First-principles data

Task: estimate the HSE06 on r2SCAN geometries result for an O atom (bonded to 1 In, 1 Ga and 2 Zn; 3.01 Å from the defect) at an O vacancy holding one H (charge -1; as H on metal; the missing O was bonded to 1 In and 3 Zn; nearest metals In at 1.6 Å, Zn at 2.0 Å, Zn at 2.0 Å, Zn at 2.2 Å and Zn at 3.1 Å) in amorphous In-Ga-Zn oxide (In:Ga:Zn = 2:1:3) (remark: such values missed their lab check; a learned potential made the glass; it may ionize in a larger cell; metals trap two of the electrons, and in HSE06 such forms are almost never as stable as charge +1).
Answer: ¹⁷O C_Q 2.16 MHz

Task: estimate the RPBE//rev-vdW-DF2 result for CH3O adsorbed on Ru(10-15) precovered with 8.9 CO per nm² (1.35 nm² cell) (remark: the same calculation in rev-vdW-DF2 missed its lab check on clean surfaces; the layer rearranges into a higher form than its reference, and a lower one may exist; the search may have missed a lower arrangement of the layer).
Answer: formation energy relative to CH₄(g), H₂O(g) and H₂(g) 1.36 eV and adsorption energy relative to that on the clean surface (positive = destabilized) 0.70 eV

Task: estimate the harmonic transition-state theory on optB88-vdW//rev-vdW-DF2 result for the reaction CoCp2* → Co(cyclo[CCHCHCHCH])(Cp)* + H* on Co/Si-terminated CoSi(100) precovered with 2.6 N(CH3)2 per nm² (1.56 nm² cell) (remark: the same calculation in rev-vdW-DF2 missed its lab check on clean surfaces' barriers; any barrier to entering the layer is left out; may be too fast, as any rise to the separated fragments isn't counted).
Answer: log10 of the reactive uptake coefficient at 300 °C, excluding site blocking by the layer -0.1

Q: What does HSE give for O on N's site next to interstitial H in h-BN (space group P63/mmc) (at the measured lattice, charge +1, spin 1/2, about Cs symmetry, nucleus: H with 1 B at 1.35 Å, part of the defect and with the most spin)?
A: The isotropic component of the ¹H hyperfine tensor is 748 MHz, the T(¹H) (A∥ = A_iso + 2T) is 13.3 MHz, the spin-up minus spin-down electron count in the atom's Voronoi cell is 0.345 electrons, the integrated s spin density inside the atomic PAW sphere is 0.197 electrons and the p-projected spin magnetization within the atom's PAW sphere is 0.006 electrons.

Task: estimate the HSE result for a pair made of a W-on-Hf substitution and an Al-on-Zr substitution in HfZrO₄ (HZO) (space group No. 7) (an ordered alloy, in its lowest form at each charge) (remark: its two charges lie on unlike sites or axes; not checked against measurements).
Answer: charge-state transition level (+/0) referenced to the VBM 3.35 eV, pressure dependence of the (+1/0) level above E_V, d(E_T − E_V)/dP -7 meV/GPa and linear pressure coefficient of E_CBM − ε(+1/0) 18 meV/GPa

Q: What does r2SCAN + Kubo-Greenwood on PBEsol geometries give for randomly placed interstitial O atoms in Ni3Al (space group Pm-3m) (5.8 per 100 lattice sites, begun with parallel moments, atoms at rest, averaged over directions) (remark: not checked against measurements; any ferromagnetism of this host is weak, and may not be real; this functional tends to overestimate metals' moments)?
A: The residual resistivity ρ_↑ of the spin channel parallel to the initial magnetic moments is 280 μΩ cm and the spin-resolved residual resistivity for spin opposite to the starting magnetization is 220 μΩ cm.

Task: estimate the HSE result for a pair made of a C-on-O substitution and a Ba-on-Hf substitution in baddeleyite-type hafnium oxide (charge +1, spin 1/2, on the O site with 3 Hf at a mean 2.08 Å, about C1 symmetry, nucleus: O with 1 C at 1.42 Å and 3 Hf at 2.21 to 2.35 Å, 1.42 Å from the atom with the most spin) (remark: this charge is never the stable one).
Answer: p-projected spin magnetization within the atom's PAW sphere 0.052 electrons

Q: What does r2SCAN+rVV10//rev-vdW-DF2 give for I* on Ir(111) in the presence of 2.5 adsorbed Me-amd per nm² (1.61 nm² cell, Me-amd: N,N'-dimethylacetamidinate) (remark: the same calculation in rev-vdW-DF2 missed its lab check on clean surfaces; the clean surface's cell may differ in width)?
A: The adsorption energy relative to that on the clean surface (positive = destabilized) is 0.18 eV.

Task: estimate the r2SCAN+rVV10 result for monoclinic (P21/c) HfO2 with Se on 3.12% of the anion sites (stress-free, Hf32O62Se2 cell) (remark: not checked against measurements).
Answer: Hill-averaged bulk modulus 181 GPa and arithmetic mean of the Voigt and Reuss shear moduli 100 GPa

Q: What does r2SCAN on HSE06 geometries give for a pair made of the Be interstitial and a Mn-on-Ga substitution in GaN (gallium nitride) (charge +2, spin 2, about Cs symmetry, nucleus: Ga with 4 N at 1.94 to 1.98 Å, 3.22 Å from the atom with the most spin) (remark: the isotropic part lacks core polarization; in a test radical the isotropic part was over 25% off the all-electron value)?
A: The A_iso(⁶⁹Ga) is 21.1 MHz and the ⁶⁹Ga anisotropic hyperfine parameter b (A∥ = a + 2b) is 0.93 MHz.

Q: What does GGA-PBEsol give for adsorbed atomic N on the (100) surface of TiN (space group Fm-3m) (unreconstructed, with the step along [010], on the vicinal (501) surface with terraces 10.5 Å wide, one N per 8.4 Å of step, with N in the terrace's middle, bonded to 1 N of the terrace and 1 Ti of the terrace) (remark: converged only to about 0.04 eV)?
A: The WF shift vs. the pristine surface is 0.48 eV.

Q: What does r2SCAN+rVV10 give for the reaction Si-C + CH3OH → Si-OCH3 + H-C of one molecule with one Si-C bond in a-SiBCN (8 at.% H, Si₂₈B₂₄N₅₄C₈H₁₀ supercell) (lowest found in a search over such bonds) (remark: this method missed its lab check on reaction energies; the glass is a bond-switching model; this glass's gap and easiest reactions may be those of defects; the attacked bond doesn't fully break)?
A: The reaction energy ΔE referenced to the isolated molecule and the bare glass, negative if favorable is -3.07 eV.

Task: estimate the r²SCAN result for Pd at the coincidence interface of Ir(111) with Ti-terminated TiN(111) (substituting on the most open Ir site, one solute atom per 1.02 nm², matched at 16:13 surface cells, rotated by 13.9°, TiN strained by 0.8% and 0.8%) (remark: not checked against measurements; an idealized interface, with no sites tried inside the TiN).
Answer: solute segregation energy, referenced to a substitutional site in bulk Ir (negative values favour segregation) -0.21 eV

Task: estimate the optB88-vdW//rev-vdW-DF2 result for the surface step TiCl₄* + Al* → TiCl₃* + AlCl* on the Al-terminated Al₃Ti(110) surface carrying 17.1 preadsorbed Al per nm² (1.4 nm² cell) (remark: the same calculation in rev-vdW-DF2 missed its lab check on clean surfaces' barriers; includes a transfer of charge that depends on the cell, and is probably overstated; the surface itself rearranges; the layer rearranges into a higher form than its reference, and a lower one may exist; the path may rise further; only an estimate, as no saddle converged).
Answer: barrier height from the separately adsorbed reactants 0.37 eV

Task: estimate the rev-vdW-DF2//r2SCAN+rVV10 result for the reaction O-SnMe3* + H2O → O-SnMe2(OH)* + CH4 (co-reactant's ligand exchange; following O-H* + SnMe4 → O-SnMe3* + CH4; the grafted Sn is bonded to one O of the surface) on hydroxylated β-Ga₂O₃(010) with 5.8 terminal and 5.8 bridging OH/nm² (1.37 nm² cell) (remark: not checked against measurements).
Answer: adsorption energy before reaction, E(adsorbed) − E(separated) -0.83 eV, overall reaction energy, from separated reactants to separated products -0.92 eV, best-site reaction energy including product desorption, from separated reactants to separated products (best of the sites found) -0.96 eV, energy change from separated reactants to products still adsorbed on the surface -1.06 eV and desorption energy of the gaseous product 0.14 eV

Task: estimate the GGA-PBEsol result for the band of the C-H stretch of CH3 bonded to N (the lower in wavenumber of 2 such; 4 modes per cell) at the reacting site after the step SiMe2(NMe2)2 → SiMe2(NMe2)* + NMe2* on pristine α-Al₂O₃(0001) (1.4 nm² cell) (remark: not checked against measurements; other bonds also changed, which the equation doesn't show; the product may have lower forms; rough, from few k-points).
Answer: IR intensity per cell summed over both in-plane directions 560 km/mol

Q: What does HISS give for a pair made of the F interstitial and a substitutional Sb impurity in Si (silicon) (net spin 0 μB at charge +2 and 1 μB at charge +1) (remark: one charge is never the lowest (negative U); the pair isn't bound at some charges; from an extrapolated curve; such values missed their lab check)?
A: The energy released on relaxing charge state +1 from the equilibrium geometry of charge state +2 to its own is 0.11 eV and the dimensionless Huang–Rhys coupling constant S for the defect relaxing in charge state +1 from its charge +2 geometry is 6.6.

Task: estimate the optB88-vdW//rev-vdW-DF2 result for the elementary step CH₂OH* + * → HCHO* + H* on NiAl(100) with Al termination (remark: the same calculation in rev-vdW-DF2 missed its lab check).
Answer: activation energy (E_a) relative to the adsorbed reactant state 0.44 eV

Q: What does HSE give for a F-on-Sb substitution in Al₄AsSb₃ (space group No. 215) (an ordered alloy) (remark: a charge may not be stable)?
A: The minimum stable charge state is -2 e.

Task: estimate the RPBE//r2SCAN+rVV10 result for Si₀.₅Ge₀.₅(100) with the buckled-dimer p(2×2) reconstruction, originally bare, with an adsorbed Cl density of 4.9 atoms nm⁻² (1.23 nm² cell) (remark: one random arrangement of the alloy; r2SCAN+rVV10 missed its lab check on level shifts).
Answer: vacuum level shift relative to the unmodified surface, referenced to the electrostatic potential deep in the slab 0.88 eV

Q: What does LAK on r2SCAN geometries give for GaP (F-43m) with a substitutional selenium concentration of 1.5×10²¹ cm⁻³ (6.25% of the phosphorus sublattice) (periodic array of neutral dopants, at the undoped r2SCAN lattice, no spin-orbit coupling) (remark: the same calculation in HSE06 missed its lab check; the sampled k-points may miss some valleys)?
A: The electron optical mass in the jellium-doped pure host at equal carrier density is 0.431 m_0 and the Drude plasma frequency of the pristine host with the same electron concentration and a uniform compensating background is 2.22 eV.

Task: estimate the r²SCAN result for a pair made of a lattice vacancy and a substitutional Sn impurity in diamond (carbon) (net spin 2 μB at charge 0 and 1 μB at charge -1) (remark: such energies were too low in their lab check).
Answer: vertical photoionisation energy for electron release from charge state -1 2.52 eV and E_em^vert (h⁺ capture, initial q = -1) 1.84 eV

Q: What does harmonic transition-state theory on optB88-vdW//rev-vdW-DF2 give for the reaction MoF6* → MoF5* + F* on Mo(110) precovered with 14.3 Al per nm² (1.12 nm² cell) (remark: the same calculation in rev-vdW-DF2 missed its lab check on clean surfaces' barriers; an adsorbed state may be short-lived; the saddle is mainly another motion than the bond's breaking; may be too fast, as any rise to the separated fragments isn't counted)?
A: The log10 of the forward rate constant in s⁻¹ at 200 °C is 9.1, the log10 of the forward rate constant in s⁻¹ at 300 °C is 9.5 and the log10 of the forward rate constant in s⁻¹ at 400 °C is 9.9.

Q: What does HSE06-D3(BJ)//r2SCAN+rVV10 with a ωB97M-V cluster correction give for the reaction I* + H* → HI(g) (recombinative desorption) at the two atoms of one dimer (Ge-I and Sn-H) on hydrogen-passivated (2×1) reconstruction of the germanium (001) surface, outside the reaction site (2.56 nm² cell) (remark: r2SCAN+rVV10 missed its lab check on barriers)?
A: The activation energy E_a is 1.69 eV, the reverse barrier from the adsorbed products is 0.06 eV and the E_a,overall incl. desorption (largest energy increase from any state to a later one) is 2.18 eV.